crystal  space group  functional  density [g/cm³]  mean distance to the nearest neighbour [Å]  lattice constant a [Å]  lattice constant c [Å]  mean distance from Sc to its 6 nearest neighbours [Å]
Sc2GaInO6  R3, no. 146  DFT (PBEsol)  5.382  2.021  5.289  14.15  2.121